Calculated properties

Q: What does PBEsol on HSE06 geometries give for zinc on the silicon site in 4H-silicon carbide (4H polytype, charge 0, spin 1, on the hexagonal site of Si, about Cs symmetry, nucleus: C with 3 Si at 1.84 to 1.87 Å and 1 Zn at 2.08 Å, 3.36 Å from the atom with the most spin, mean of 2 alike)?
A: The carbon-13 contact hyperfine coupling is 11.8 MHz, the anisotropic ¹³C HFC A_aniso (A∥ = A_iso + 2A_aniso) is 12.4 MHz and the local spin population from Voronoi analysis is 0.288 electrons.

Q: What does DD-PBE0 on HSE06 geometries give for interstitial C next to interstitial C in C (space group Fd-3m) (charge -1, spin 1/2, about C1 symmetry, nucleus: C with 3 C at 1.36 to 1.43 Å, part of the defect, 2.21 Å from the atom with the most spin)?
A: The carbon-13 contact hyperfine coupling is 153 MHz, the anisotropic ¹³C HFC A_aniso (A∥ = A_iso + 2A_aniso) is 30.7 MHz and the local spin population from Voronoi analysis is 0.263 electrons.